Simulation summary

We ran r2SCAN+rVV10 on the reaction Si3H8(g) + H* → SiH3* + Si2H6(g) (exchange with a surface group; the molecule's Si atom gives one of its own H atoms to the leaving group, and takes the surface's) at a surface Si atom on Si(001)-(2×1)-H surface with the in-plane lattice strained −1.5% from its unstrained value (surface cell area 2.29 nm²) (remark: not checked against measurements) and found that its adsorption energy of the reactant before it reacts (negative values mean binding) is -0.41 eV, its overall reaction energy, from separated reactants to separated products is -0.23 eV, its energy of the adsorbed products relative to the separated reactants, before desorption is -0.51 eV and its desorption energy of the gas-phase product is 0.29 eV.
We ran r2SCAN+rVV10 on the etch step (*NH)2(*O)SiF + CH3F(g) → (*NH)(*O)SiF2 + *NH(CH3) (CH3F breaking the Si-N back bond; NH in place of two of the site's O neighbours) on silanol-terminated alpha-cristobalite SiO$_{2}$ (101) surface, 4.9 OH nm⁻², all single silanols (surface unit cell of 1.63 nm²) (remark: not checked against measurements) and found that its ΔE$_{ads}$ before reaction (negative if bound) is -0.48 eV, its product energy with respect to the separated reactants is 0.08 eV and its reaction energy relative to the separated reactants, at the most favorable site found is -0.56 eV.